Simulation summary

According to r2SCAN, a (101)-oriented surface of Cu2O (P4_32_12) (10.5 Å film) (remark: doubtful: the cells may differ in a second way, such as a distortion that only some of them made, so their differences needn't come from the stated change) has a γ_surf of 0.31 J/m².
According to SCAN, a neutral hydrogen interstitial in AgHS (C2/m) (24-atom cell, from the pure elements) (remark: doubtful: it includes the strain energy of another functional's geometry) has an E_form of 1.64 eV.
According to CAM-B3LYP, Sr6Ca6SnSi5 (P-6) (remark: doubtful: it includes the strain energy of another functional's geometry) has an enthalpy of mixing ΔH_mix from the P-62m end members SrCaSn and SrCaSi of -0.408 meV/atom.
According to r2SCAN+rVV10, manganese on the lithium site in Li2O (Fm-3m) (1 in 32) has an energy of substitution of 4.51 eV.